Simulation summary

## indium gallium tin oxide glass (Ga/(In+Ga+Sn) = 0.32, Sn/(In+Ga+Sn) = 0.28)
r2SCAN with HSE06's shift results
remark: a learned potential made the glass
RI at 633 nm: 2.044

## Zn0.47In0.29Sn0.17Ga0.07O1.35 glass
r2SCAN with HSE06's shift results
remark: a learned potential made the glass
RI at 633 nm: 2.086

## amorphous In51Sn24Si14Ga11 oxide
r2SCAN with HSE06's shift results
remark: a learned potential made the glass
RI at 633 nm: 1.996

## amorphous C$_{34}$Si$_{34}$H$_{32}$ (2.197 g/cc)
r2SCAN with HSE06's shift results
remark: a learned potential made the glass; this method failed a lab check: refractive index
RI at 633 nm: 2.334